DFT results

With DD-PBE0 on HSE06 geometries, we obtain for Sc replacing Hf adjacent to Nb replacing Hf in baddeleyite-type hafnium oxide (charge +1, spin 1/2, about C1 symmetry, nucleus: O with 2 Hf at 2.15 to 2.23 Å and 1 Sc at 2.19 Å, with the most spin) an isotropic hyperfine parameter a for ¹⁷O of -41.9 MHz, an A_dip(¹⁷O) (A∥ = A_iso + 2A_dip) of -119 MHz, an electric quadrupole interaction constant eQV_zz/h of O-17 of -14.0 MHz and a spin-up minus spin-down electron count in the atom's Voronoi cell of 0.798 electrons. With PBEsol on HSE06 geometries, we obtain for Ir replacing Zr in monoclinic zirconia in P2₁/c, no. 14 (charge +2, spin 3/2, about C1 symmetry, nucleus: O with 1 Ir at 1.94 Å and 3 Zr at 2.29 to 2.67 Å, 1.94 Å from the atom with the most spin) an isotropic hyperfine parameter a for ¹⁷O of -3.13 MHz, an A_dip(¹⁷O) (A∥ = A_iso + 2A_dip) of 6.37 MHz, an electric quadrupole interaction constant eQV_zz/h of O-17 of -3.90 MHz and a spin-up minus spin-down electron count in the atom's Voronoi cell of 0.247 electrons. With r²SCAN on HSE06 geometries, we obtain for an Al vacancy adjacent to Hf replacing Al in θ-alumina (charge 0, spin 1, on the Al site with 4 O at a mean 1.77 Å and the Al site with 4 O at a mean 1.77 Å, about Cs symmetry, nucleus: O with 3 Al at 1.77 to 1.89 Å, 2.49 Å from the atom with the most spin, mean of 2 alike) (remark: the ground state is unsure; in a test radical the isotropic part was over 25% off the all-electron value) an isotropic hyperfine parameter a for ¹⁷O of -14.9 MHz and an A_dip(¹⁷O) (A∥ = A_iso + 2A_dip) of -10.2 MHz.